First-principles data

[scalar-relativistic r2SCAN] an isolated pair of neutral Cl and V atoms, lowest electronic state found, positive if the V end is positive: dipole moment at a separation of 1.1 Å = 0.73 D, dipole moment at a separation of 1.2 Å = 0.52 D, dipole moment at a separation of 1.3 Å = 0.94 D, dipole moment at a separation of 1.4 Å = 1.08 D, dipole moment at a separation of 1.5 Å = 1.29 D, dipole moment at a separation of 1.6 Å = 1.48 D
[hybrid DFT (HSE06)] CuAu-ordered Ga0.5Al0.5As [P-4m2], gold dopant on an aluminum site, alloy with an ordered atomic arrangement (remark: spin-orbit coupling matters here, and is left out; less sure for a partly filled d or f shell): E(+1/0) - E_VBM = 0.14 eV, E_CBM - E(+1/0) = 1.70 eV, E(0/-1) - E_VBM = 0.55 eV, E_CBM - E(0/-1) = 1.29 eV, E(-1/-2) - E_VBM = 0.98 eV, E_CBM - E(-1/-2) = 0.86 eV
[LC-ωPBE-D3(BJ)/SMD//B3LYP-D4 with no outer waters and a literature proton hydration energy] aqueous-phase deprotonation step [Cu(SO4)(H2O)5] → [Cu(SO4)(OH)(H2O)3]⁻ + H2O + H⁺, ligand, in any protonation state: sulfate (remark: the same calculation in ωB97M-V/SMD missed its lab check; the method's mean absolute error on like measurements is 4.1 log units): pKa (25 °C) = 7.2
[r2SCAN+rVV10] yttrium-doped tetragonal Hf0.5Zr0.5O2 (space group P42/nmc) with Y on 12.5% of its cation sites and compensating vacancies on 3.12% of its O sites, in-plane cell vectors of the polar phase's (111) plane scaled by 0% biaxial strain, own orientation of lowest energy, one special quasi-random Hf14Zr14Y4O62 cell (remark: not checked against measurements; the tetragonal cell is distorted, and is tetragonal only on average): shortest pseudocubic lattice parameter = 5.123 Å, intermediate axis length of the pseudocubic unit cell = 5.129 Å, longest pseudocubic lattice constant = 5.156 Å
[ωB97M-V/SMD//B3LYP-D4 with 12 explicit outer waters] [In(C5HF6O2)(H2O)4]²⁺(aq), octahedral, singlet, ligand bound by 2 carbonyl O; ligand, in any protonation state: hexafluoroacetylacetonate: combined IAO charge of all outer-sphere H2O molecules = 0.73 e
[hybrid DFT (HSE06)] regular Si-N bond near the interface of nitrided SiO2 on 4H-SiC(11-20), 0.8 Å into the 4H-SiC from interface 1, total charge 0, reaction: among the atoms of Si-N + H2O, a step that breaks Si-O and O-H and forms Si-O, Si-O and N-H (remark: one path at one site in one model; a more direct path may be much lower; not checked against measurements): forward energy barrier = 1.86 eV, barrier height for the reverse reaction = 1.33 eV
[rev-vdW-DF2//r2SCAN+rVV10] ZnF2(110) surface, reaction Zn* + CO(g) → Zn(CO)* at a top Zn atom (originally bonded to 5 F), surface area of 1.65 nm² per cell (remark: not checked against measurements): energy change on ligand uptake = -0.56 eV
[DFT (r2SCAN)] As substituting for Si at the coincidence interface of tetragonal MoSi2(110) with Si-terminated 3C-SiC(111), solute replacing the most compressed Si atom, one per 0.71 nm², 4:9 surface-cell coincidence, 0.1° rotation, strain on SiC -2% and -2.3% (remark: not checked against measurements; an idealized interface, with no sites tried inside the SiC): solute segregation energy, referenced to a substitutional site in bulk MoSi2 (negative values favour segregation) = -0.38 eV
[optB88-vdW//rev-vdW-DF2] decomposition of adsorbed Al(acac)I2 to adsorbed Al(acac)I plus one I adatom on the Al/Co termination of CoAl(110), acac: acetylacetonate (remark: the same calculation in rev-vdW-DF2 missed its lab check; the barrier may be far too high, as the path may not begin at the reactant's lowest pose): transition-state energy relative to the gas-phase reactant = -2.20 eV
[r2SCAN+rVV10] phosphosilicate glass with one P to eight Si (modelled as Si32P4O74), reaction Si-O + H2 → Si-H + H-O of one molecule with one Si-O bond, at one 1.63 Å bond picked for a low product, with the attacked Si bonded to 4 O, and the leaving O to 2 Si at an angle of 156° to the bond (remark: this method missed its lab check on reaction energies; the glass is a bond-switching model): ΔEr with respect to the isolated gas molecule and the empty glass host (exothermic if < 0) = 0.51 eV
[DFT (r2SCAN)] WSi2 [I4/mmm], C11b-type, [100] compression, transverse and shear stresses relaxed (remark: not checked against measurements; approximate; only a few wavevectors were tested): soft-phonon-limited theoretical strength (true stress) = 45.3 GPa, compressive engineering strain at first instability = 10.1 %
[harmonic transition-state theory on r2SCAN+rVV10//rev-vdW-DF2] CCHCHCC(a) → CHCHC(a) + C2(a) at the Al-terminated RuAl(100) surface (remark: the same calculation in rev-vdW-DF2 missed its lab check on barriers): 200 °C forward rate constant, log10(k/s⁻¹) = 3.4, 300 °C forward rate constant, log10(k/s⁻¹) = 5.2, 400 °C forward rate constant, log10(k/s⁻¹) = 6.5, lg(k_rev/s⁻¹) at 300 °C, site-normalised, unit coverages = 8.4
[HSE06 ΔSCF on r2SCAN+rVV10 geometries] clean Ge(100)-p(2×2) with buckled dimers, surface Ge atom (bonded to H and 3 Ge; 0.4 Å below the adsorbate-free surface's top heavy atom) beside reacted trisilylamine (split into H8NSi3 (on Ge) and H (on Ge)), θ = 0.78 nm⁻² (remark: its lab check passed, but had no case like this; a 3p hole stands in for the 3d one; other products may be lower): Ge 3d5/2 core-level binding energy (CLBE, from the surface's pre-adsorption vacuum level, aligned to one measured peak) = 33.89 eV, Ge 3d5/2 binding energy shift relative to the substrate peak = 0.07 eV
[rev-vdW-DF2] the reaction cyclo[C(CH2CH3)(O)CHCHCHCH]* → cyclo[C(CH2CH3)(O)CHCCHCH]* + H* on Rh(211) (remark: this method missed its lab check): activation barrier relative to the adsorbed reactant = 0.83 eV
[DFT (r2SCAN)] a-InGaZnO4 obtained at a quenching rate of 270 K ps⁻¹, In atom (bonded to 5 O at 2.06 to 2.27 Å), defect-free quenched configuration #2 (remark: such values missed their lab check, which had only other elements; a learned potential made the glass): C_Q(¹¹⁵In) = 420 MHz, electric field gradient asymmetry parameter = 0.56
[RPBE//rev-vdW-DF2] MoCl adsorbed on Mo(110) precovered with 14.3 Si per nm², 1.12 nm² cell (remark: the same calculation in rev-vdW-DF2 missed its lab check on clean surfaces; the surface itself rearranges): formation energy relative to Mo(s), HCl(g) and H2(g) = -0.84 eV, weakening of adsorption relative to the clean surface (positive if weaker) = -0.39 eV